Simulation summary

[r2SCAN+rVV10 shifted to the HSE06 gap] C12H14FeN4O6 (P-1, #2): RI at 589 nm (10° from the c axis) = 1.35, refractive index for 589 nm light polarised at an angle of 57° to the a-axis = 1.55, index of refraction at 589 nm along a principal axis tilted 33° from b = 2.01
[r2SCAN shifted to the HSE06 gap] O6PtRhSb (P-31c, #163): n(E ⊥ c) at 589 nm = 2.81, c-axis refractive index at 589 nm = 2.69
[r2SCAN shifted to the HSE06 gap] Na3In2GaO6 (C2/m): n(589 nm, E ⊥ ab) = 1.81, refractive index for 589 nm light polarised parallel to the a-axis = 1.90, index of refraction for b-polarized light (589 nm) = 1.90
[r2SCAN+rVV10 shifted to the HSE06 gap] MoSe2Te4W2 (P3m1, #156): n(E ⊥ c) at 589 nm = 4.81, c-axis refractive index at 589 nm = 3.60
[r2SCAN shifted to the HSE06 gap] Rb3MnH8 (P63mc): n(E ⊥ c) at 589 nm = 1.72, c-axis refractive index at 589 nm = 1.73
[r2SCAN+U shifted to the HSE06 gap] Li2V(CO3)(PO4) (P21): refractive index for 589 nm light polarised at an angle of 35° to the a-axis = 1.64, index of refraction for b-polarized light (589 nm) = 1.65, RI at 589 nm (29° from the c axis) = 1.76
[r2SCAN shifted to the HSE06 gap+SOC] PbS4ThTl2 (P2/m, #10): RI at 589 nm (35° from the c axis) = 3.23, refractive index for 589 nm light polarised at an angle of 53° to the a-axis = 3.41, index of refraction for b-polarized light (589 nm) = 3.48
[r2SCAN+U shifted to the HSE06 gap] CoCuF6Mg (C2/c, #15): n(589 nm, E ⊥ ab) = 1.51, index of refraction for b-polarized light (589 nm) = 1.51, refractive index for 589 nm light polarised parallel to the a-axis = 1.53
[r2SCAN+rVV10 shifted to the HSE06 gap] Cs2PaS6Sc2 (C2/m, #12): index of refraction for b-polarized light (589 nm) = 2.06, refractive index for 589 nm light polarised at an angle of 5° to the a-axis = 2.11, refractive index at 589 nm nearly normal to the ab plane = 2.12
[r2SCAN+U shifted to the HSE06 gap] RbLa2CoO5 (P4/mbm): n(E ⊥ c) at 589 nm = 2.17, c-axis refractive index at 589 nm = 2.30
[r2SCAN shifted to the HSE06 gap] terbium disulfide (P2_1/c, #14): refractive index for 589 nm light polarised parallel to the a-axis = 2.81, index of refraction for b-polarized light (589 nm) = 3.19, c-axis refractive index at 589 nm = 3.54
[r2SCAN shifted to the HSE06 gap] RbK2ZnH5 (I4/mcm): n(E ⊥ c) at 589 nm = 1.71, c-axis refractive index at 589 nm = 1.73